[HSE06] Cr3Sr2O8 [P-1, triclinic]: computed energy gap = 2.13 eV
[HSE06] cuspidine-type Ga2La4O9: computed energy gap = 5.33 eV
[r2SCAN+rVV10] C9H14F6N3P [P-1, triclinic]: computed energy gap = 4.84 eV
[r2SCAN+rVV10] C4H12N2O8P2Zn2 [P-1]: computed energy gap = 4.79 eV
[HSE06] In2TeS5 [P1, triclinic]: computed energy gap = 2.59 eV
[r2SCAN] PbGe4Se5 [C2/m, monoclinic]: computed energy gap = 0.16 eV
[r2SCAN] Ta4Zr2C3P3 [C2/c, monoclinic]: computed energy gap = 0.00 eV
[HSE06] Ga6CaSe10 [C2, monoclinic]: computed energy gap = 2.45 eV
[HSE06] VCs2S3 [Cmcm, orthorhombic]: computed energy gap = 1.95 eV
[HSE06] arsenic monosulfide (AsS) [C2/m, monoclinic]: computed energy gap = 0.90 eV; vs experiment: AsS (realgar, P21/c): band gap = 2.5 eV
[HSE06] Ag5NaF8 [C2, monoclinic]: computed energy gap = 1.58 eV
[HSE06] YScO3 [P63/mmc]: computed energy gap = 4.91 eV; vs experiment: YScO3 (phase not stated): band gap = 5.8 eV (film, co-sputtered on Ge)
[r2SCAN+rVV10] ErSm2K3S6 [C2/m, monoclinic] (remark: 4f levels left out): computed energy gap = 2.58 eV
[HSE06] Ca2(CN2)Cl2 [C2/m]: computed energy gap = 6.00 eV
[HSE06] Sr6Te3SeS2 [C2/m, monoclinic]: computed energy gap = 2.44 eV
[HSE06] C12H14Cl2N2O2 [C2/c, monoclinic]: computed energy gap = 5.05 eV
[r2SCAN] Hf4Mn2In5 [P2/m]: computed energy gap = 0.00 eV
[HSE06] Ga2Te2S [Imm2, orthorhombic]: computed energy gap = 2.24 eV
[r2SCAN] Co2LaSb2 [I4/mmm, tetragonal]: computed energy gap = 0.00 eV
[HSE06] BiCe2Cs3Te6 [C2/m, monoclinic]: computed energy gap = 2.70 eV
[HSE06] La5YSe6 [C2/m]: computed energy gap = 0.00 eV
[HSE06] Sn2PtCs [Cmcm, orthorhombic]: computed energy gap = 0.00 eV
[r2SCAN+rVV10] AlMgTlCl6 [P312, trigonal]: computed energy gap = 4.83 eV
[r2SCAN+rVV10] NpKH2Br8 [P-1, triclinic]: computed energy gap = 0.87 eV